Calculated properties

According to r²SCAN, Ru substituting for Al at the coincidence interface of Al3Sc(111) with Ti-terminated TiN(111) (interfacial solute density of one atom per 0.87 nm², 1:4 surface cells in coincidence at 0°, TiN side strained by -3.4% and -3.4%) (remark: not checked against measurements; an idealized interface, with no sites tried inside the TiN) has a segregation energy from a substitutional site in bulk Al3Sc (negative if bound) (most stable site) of 0.27 eV.
At the r²SCAN level, Cu substituting for Al at the coincidence interface of Al3Sc(111) with N-terminated wurtzite AlN(000-1) (substituting on the most compressed Al site, one solute atom per 1.16 nm², matched at 4:13 surface cells, rotated by 13.9°, AlN strained by 3.2% and 3.2%) (remark: not checked against measurements; an idealized interface, with no sites tried inside the AlN) shows a segregation energy from a substitutional site in bulk Al3Sc (negative if bound) of 0.20 eV.
At the r²SCAN level, molybdenum substituted for aluminum at the symmetrical Σ11 (113)[1-10] tilt boundary in Al3Sc with the L1_2 structure (one solute per 1.11 nm² of GB, occupying the Al site that is most compressed) (remark: not checked against measurements) shows a segregation energy from a substitutional site in bulk Al3Sc (negative if bound) of 0.16 eV.
At the r²SCAN level, titanium substituted for scandium at the coincidence-site-lattice (CSL) interface of Al3Sc(111) and Ru(0001) (substituting on the most compressed Sc site, solute coverage 1 atom/0.87 nm², coincidence of 3:13 surface cells, twist angle 16.1°, in-plane strain in Ru of 2.7% and 2.7%) (remark: not checked against measurements; an idealized interface, with no sites tried inside the Ru) shows a segregation energy from a substitutional site in bulk Al3Sc (negative if bound) of -0.33 eV.